DFT results

crystal, symmetry, method, formation energy [eV/atom]
half-Heusler ZrCoAs, -, PBEsol, -0.94
InTi₂S₄I, "P4/mmm, No. 123", PBE, -0.77